Computed values

At the r2SCAN level, a neutral Si vacancy in tetragonal ordered Sn0.5Si0.5O2 [P-42_1m] (vs. pure elements, 24 atoms/cell) shows a formation energy of 14.52 eV.